Computed values

PBEsol ΔSCF on r2SCAN+rVV10 geometries gives a surface Si atom (bonded to Si and 4 Ti, and to Si of the adsorbate; 0.2 Å above the adsorbate-free surface's top heavy atom) beside intact adsorbed SiH2(NEt2)2 on bare C54-TiSi2(001) (coverage 0.64 per nm²) (remark: its lab check passed, but had no case like this; the thin slab distorts; the surface is metastable, as it has a lower form; partly dissociated, with a bond stretched by over 18%) a Si 2p3/2 core-level binding energy relative to E_F (calibrated against one experimental peak) of 99.35 eV and a silicon 2p3/2 core-electron binding energy shift (ΔCEBE) from the same level in the substrate of 0.19 eV.
PBE0-D3(BJ)//ωB97X-D3(BJ) gives the gas-phase dissociative electron attachment e⁻ + GeCl3(NHtBu) → GeCl3 + NHtBu⁻ (remark: not checked against measurements) a thermodynamic energy threshold E_thr at 0 K of 2.62 eV.
r²SCAN predicts that Mo(i) in ζ-niobium(V) oxide (remark: the spin is unsure; a lower state may be missing; the guest may have taken a host atom's site) has a number of singly occupied orbitals in the +5 charge state of 1 and a μ_Mo in the PAW sphere at defect charge state q = +5 of 0.78 Bohr magnetons.
r2SCAN+rVV10//rev-vdW-DF2 gives the carbon-depositing step CH3N(C)CH3* → N(CH3)2* + C* on mixed aluminum/nickel-terminated NiAl(110) (remark: not checked against measurements) a reaction energy at infinite separation of the adsorbed species of 0.25 eV.
scalar-relativistic LDA gives the Mg–Cd pair (neutral atoms, isolated) (lowest electronic state found, relative to the separate atoms) (remark: not checked against measurements) a pair interaction energy at an interatomic distance of 0.5 Å of 1102.3 eV, a pair interaction energy at an interatomic distance of 0.6 Å of 627.3 eV, a pair interaction energy at an interatomic distance of 0.7 Å of 382.5 eV, a pair interaction energy at an interatomic distance of 0.8 Å of 245.3 eV, a pair interaction energy at an interatomic distance of 0.9 Å of 158.5 eV and a pair interaction energy at an interatomic distance of 1 Å of 100.9 eV.
LAK on r2SCAN geometries predicts that an In atom (neighbours O at 2.07, 2.10, 2.14 and 2.22 Å; nearest metal Zn at 3.23 Å; 2.11 Å from the defect) at an O vacancy (charge +1; the missing O was bonded to 2 In and 1 Ga; nearest metals Ga at 1.7 Å, In at 2.1 Å, In at 2.4 Å, Ga at 3.4 Å and Zn at 3.5 Å) in a-In–Ga–Zn–O with cation ratio In:Ga:Zn = 3:1:2 (remark: not checked against measurements; a learned potential made the glass; the isotropic part lacks core polarization; this form is never the stable one in HSE06) has an isotropic part of the ¹¹⁵In hyperfine tensor of 762 MHz, a smallest-magnitude principal value of the ¹¹⁵In hyperfine tensor of 734 MHz, a ¹¹⁵In hyperfine coupling tensor principal component (intermediate in magnitude) of 737 MHz and a largest-magnitude eigenvalue of the In-115 hyperfine matrix of 814 MHz.
transition-state theory on HSE06-D3(BJ)//r2SCAN+rVV10 predicts that the reaction O-H* + Hf(NMe2)4 → O-Hf(NMe2)3* + HNMe2 (Hf(NMe2)4 = tetrakis(dimethylamido)hafnium) at a full inhibitor layer of methoxytrimethylsilane (bound by SiMe3(OMe) + H* → SiC3H9* + CH4O; 2.5 per nm²) on amorphous HfO2 surface bearing 6.7 OH groups per nm² (1.19 nm² cell, gas at 10 Pa) (remark: not checked against measurements; a surface atom is drawn up, over an unknown barrier; one patch of a glass that a learned potential made; the top may be a constrained point on the way into the layer; with estimated vibrations) has a log10(r_net / s⁻¹) per site at 150 °C, competing reactions neglected of -13.7, a log10(r_net / s⁻¹) per site at 250 °C, competing reactions neglected of -12.1 and a log10(r_net / s⁻¹) per site at 350 °C, competing reactions neglected of -11.0.
LDA predicts that zinc blende AlN with Zn on 25% of the cation sites and Zr on 25% of the cation sites (stress-free, one quasi-random Al24Zn12Zr12N48 cell) (remark: not checked against measurements) has an energy relative to the wurtzite phase of 59.3 meV per formula unit.
HSE06 on r2SCAN geometries predicts that an H atom (of a hydroxyl; nearest O at 0.985 and 1.76 Å; its O has Zn at 2.03 Å (which has 4 O), In at 2.20 Å (6 O)) at interstitial H (charge -1; as a hydroxyl; nearest metals Zn at 2.4 Å, In at 2.4 Å, In at 2.8 Å, Zn at 3.0 Å and In at 3.0 Å) in amorphous In-Zn oxide (In:Zn = 1:2) (remark: such values missed their lab check, which had only other elements; a learned potential made the glass; it may ionize in a larger cell; metals trap two of the electrons, and in HSE06 such forms are almost never as stable as charge +1) has a NQCC C_Q for ²H of 0.231 MHz and an electric-field-gradient (EFG) asymmetry η of 0.12.
r2SCAN + T-matrix and Boltzmann transport predicts that Cu(C) in 3C-silicon carbide (F-43m, cubic) (charge +3, Cu relaxed off the site, like an interstitial beside a vacancy, no free-carrier scattering, 1e20 defects/cm³) (remark: this method missed its lab check on dopants that give free carriers; may not be converged in the phonon mesh) has a lattice thermal conductivity at room temperature with defect scattering from the mass difference only of 256 W/mK.
RPBE-D3//r2SCAN+rVV10 gives adsorption of H2O on GaAs(100)-(2×2) with As–As dimers, each bonded to one H (coverage 0.78 per nm², intact) (remark: not checked against measurements) an energy of adsorption, negative when adsorption is favorable of -0.27 eV.
LAK ΔSCF on r2SCAN geometries predicts that an O atom (neighbours Ga at 1.82 Å (which has 4 O), Zn at 1.92 Å (4 O), In at 2.05 Å (5 O)) in amorphous InGaZnO4 of low density (4.75 g/cm³) (defect-free, quenched sample 3) (remark: not checked against measurements; a learned potential made the glass) has a ΔE_B(O 1s) with respect to the pristine-film O average of -0.01 eV.
PBEsol predicts that 1212-type TlSr2CaCu2O7 (r2SCAN structure) has a ballistic-limit conductance per cross-sectional area, current crossing the (001) plane of 0.0476 ×10¹⁵ S/m², a ballistic-limit conductance per cross-sectional area, current crossing the (100) plane of 0.246 ×10¹⁵ S/m², a ballistic-limit conductance per cross-sectional area, current crossing the (110) plane of 0.243 ×10¹⁵ S/m², a ballistic-limit conductance per cross-sectional area, current crossing the (101) plane of 0.239 ×10¹⁵ S/m² and a ballistic-limit conductance per cross-sectional area, current crossing the (111) plane of 0.238 ×10¹⁵ S/m².
transition-state theory on RPBE//r2SCAN+rVV10 gives the etch step (*NH)(*O)2SiF + HF(g) → (*O)2SiF2···*NH2 (HF adding across the Si-N back bond; NH in place of one of the site's O neighbours) on α-cristobalite SiO2(101) with 4.9 single silanols per nm² (1.63 nm² cell) (remark: r2SCAN+rVV10 missed its lab check on barriers) a log10 of the rate per vacant site in s⁻¹ for barrier crossing from the gas phase, 1 Torr and 25 °C of -11.2, a log10 of the rate per vacant site in s⁻¹ for barrier crossing from the gas phase, 1 Torr and 250 °C of -5.4, a log10 of the rate per vacant site in s⁻¹ for barrier crossing from the gas phase, 1 Torr and 600 °C of -2.3, a log10 k_ads→TS (s⁻¹) at 25 °C, adsorbed state as reactant of -4.7 and a log10 k_ads→TS (s⁻¹) at 250 °C, adsorbed state as reactant of 2.6.
rev-vdW-DF2 gives Ru(acac)3 adsorbed on Ru(0001) precovered with 5.7 NH per nm² (1.59 nm² cell, acac: acetylacetonate) a shortest interfacial O–Ru bond, adsorbate O to surface Ru of 2.12 angstrom, a shortest interfacial C–Ru bond, adsorbate C to surface Ru of 2.21 angstrom, a length of the longest C-C bond within the adsorbed species of 1.52 angstrom, a length of the longest Ru-O bond within the adsorbed species of 2.06 angstrom and a length of the longest C-O bond within the adsorbed species of 1.41 angstrom.
HISS predicts that Hg(Zr) in monoclinic zirconium dioxide (P2_1/c, monoclinic) (net spin 1 μB at charge +1 and 0 μB at charge 0, in a metastable form at charge +1) (remark: such values missed their lab check) has an emission linewidth at 0 K for electron capture by the +1 charge state of 0.55 eV.
transition-state theory with Eckart tunneling on ωB97M-V//ωB97X-D3(BJ) gives the gas-phase abstraction reaction of H atoms with GeCl2 to give GeCl and HCl (remark: overstated, as the saddle lies below the reactants; the pair may be trapped as a complex) a log10 of the per-collision reaction probability at 100 °C in the high-pressure limit of -1.2, a log10 of the per-collision reaction probability at 200 °C in the high-pressure limit of -1.3, a log10 of the per-collision reaction probability at 300 °C in the high-pressure limit of -1.4 and a log10 of the per-collision reaction probability at 400 °C in the high-pressure limit of -1.5.
rev-vdW-DF2 gives one F atom filling a single Ti vacancy 1.3 Å beneath the Al-terminated (110) facet of Al3Ti (F relaxes off the site) (remark: this method missed its lab check on pure metals; metastable, as the impurity lies lower away from the site) a F_Ti defect formation energy with chemical potentials fixed by gas-phase HF minus ½ H2 for F and the elemental solid for Ti of 0.85 eV and a solute segregation energy (zero at the corresponding site 4.0 Å deep, negative where this site is more stable) of -0.68 eV.
harmonic transition-state theory on r2SCAN+rVV10//rev-vdW-DF2 predicts that the reaction CH3CH2C(O)CHCHCHCH* + O* → CH3CHC(O)CHCHCHCH* + OH* on Rh(111) (remark: the same calculation in rev-vdW-DF2 missed its lab check on barriers; the barrier may be too low, as DFT didn't follow the whole path; the slab's lower magnetic state isn't used) has a base-10 logarithm of the per-site forward rate constant in s⁻¹ at 200 °C and unit coverages of 3.6, a base-10 logarithm of the per-site forward rate constant in s⁻¹ at 300 °C and unit coverages of 5.2, a base-10 logarithm of the per-site forward rate constant in s⁻¹ at 400 °C and unit coverages of 6.3 and a log10 of the backward rate constant in site⁻¹ s⁻¹ at 300 °C and unit coverages of 2.2.
RPBE//r2SCAN+rVV10 gives the etch step (*Ge)(*Si)SiF2 + F2(g) → (*Ge)SiF3 + *SiF (F2 breaking the Si-Si back bond; once the site has reacted with 1 F2; Ge in place of one of the site's Si neighbours) on dimerized Si(100)-(2×1) with one terminal Si-F bond per dimer atom (1.18 nm² cell) (remark: not checked against measurements) an energy of reaction (infinitely separated reactants to product) of -6.32 eV and a reaction energy ΔE at the best site identified (product minus isolated reactants) of -6.74 eV.
r²SCAN predicts that interstitial H near the interface of SiO2 on Si(110) (7.5 Å into the Si from interface 2, bonded to 2 Si at charge +1, bonded to 1 Si at charge -1) (remark: one site in one model; a metastable level in HSE06; the same calculation in HSE06 missed its lab check) has a trap energy E_T − E_V for the +1/0 transition, referenced to the Si valence band of 0.65 eV and a trap energy E_T − E_V for the 0/-1 transition, referenced to the Si valence band of 0.47 eV.
PBE0-D3(BJ)/SMD//B3LYP-D4 with no outer waters and a literature proton hydration energy gives the aqueous equilibrium [Hf(OH)4(H2O)2] + CH3O3S⁻ + H⁺ ⇌ [Hf(CH3O3S)(OH)3(H2O)2] + H2O (ligand, in any protonation state: methanesulfonate) (remark: not checked against measurements, and ωB97M-V/SMD's mean absolute error on binding constants is 8.1 log units) a log10 equilibrium constant (25 °C) of 8.2.
PBE0-D3(BJ)//ωB97X-D3(BJ) predicts that the gas-phase abstraction SiH2(CH3)2 + Br → SiH(CH3)2 + HBr has a ΔH of reaction at 298 K of 14.4 kJ mol⁻¹.
HSE06 gives Zn on Si's site in alpha-Si3N4 (P31c) (on the 6c site with 4 N neighbours at a mean 1.73 Å) a zero-phonon energy for electron capture at a centre of charge -1 of 4.58 eV, a Franck-Condon shift d_FC for capture of an electron by a center of charge -1 of 0.84 eV, a ⟨ħω⟩ (e⁻ capture, initial q = -1) of 94 meV, a lower-bound estimate of the Huang–Rhys parameter S for electron trapping in charge state -1 of 9.0, a classical energy barrier to non-radiative electron capture by the defect in charge state -1 of 4.17 eV and a peak emission energy E_em for electron capture at charge -1 (if radiative) of 3.74 eV.